* MFM capacitor of P4mm-phase PbZr$_{0.5}$Ti$_{0.5}$O$_{3}$ (001) with its O-terminated RuO$_{2}$(101) top and bottom electrodes shorted, 11 cation planes thick, ending in (Zr,Ti)O2, ordered alloy, rutile RuO2 strained to fit the film, abrupt single-domain model: RPBE on r²SCAN+rVV10 geometries (remark: not checked against measurements; the electrode is strained by up to 5.5%; an electrode reconstructed; sensitive to spin) out-of-plane electric field in the film (negative when opposite to the polarization) -5.2 MV/cm
* (0001)-oriented wurtzite AlN between shorted (111)-oriented platinum electrodes, 8 cation planes thick, fcc Pt strained to fit the film, abrupt single-domain model, with 1/3 H added for each outermost cation at its top interface, polarized toward the top interface: RPBE on r²SCAN+rVV10 geometries (remark: not checked against measurements; an electrode reconstructed) out-of-plane electric field in the film (negative when opposite to the polarization) -0.6 MV/cm